Calculated properties

CaFe4O8 (R-3m) was studied in GGA-PBE, where its electronic DOS in a window of about ±0.4 eV centered on the Fermi energy equals 0.611 states/eV per atom, its spin polarisation in the vicinity of the Fermi level equals -99.62 % and its maximum atom-resolved spin moment equals 1.437 μ_B.
Within PET-OMat-S (machine-learned potential), tetragonal sodium gallium sulfide NaGaS$_{2}$ (I4/mcm) is found to have an incompressibility of 31 GPa.
monoclinic yttrium scandium oxide YScO$_{3}$ (P2/m) was studied in GGA-PBEsol, where its V/N equals 12.2 Å3/atom.
Within r2SCAN+rVV10, Sr2Bi2Se5 (P-3m1) (remark: doubtful: it includes the strain energy of another functional's geometry) is found to have a formation energy from the elements of -1.27 eV/atom.